{"formula": "TaSn2SSe5", "sg": "Cm", "case": "neutral Li interstitial, 27-atom cell, from the pure elements", "xc": "rVV10", "E_form [eV]": -1.95}
{"formula": "SnCuSb₂", "sg": "I-42d, No. 122", "case": "neutral vacant tin site, simulation box of 32 atoms", "xc": "HSE06", "D(E) averaged from about 0.4 eV below to about 0.4 eV above E_F [states/eV per atom]": 0.420}
{"formula": "Al₂InScN₄", "sg": "P3m1, No. 156", "case": "neutral vacant aluminum site (site 3 of 4), simulation box of 48 atoms", "xc": "PBEsol", "remark": "doubtful: the moment doesn't fit the electron count, so bands are partly filled on this k-mesh", "total magnetization of the cell [μB]": 2.774, "maximum spin magnetic moment on a single atom [μB]": 0.538}
{"formula": "BiSbV2O8", "sg": "I-4", "xc": "HSE06", "ΔE_f [eV/atom]": -1.88}